Computed values

We ran HSE06 on diaboleite (Pb2Cu(OH)4Cl2) and found that its calculated band gap Eg is 3.82 eV.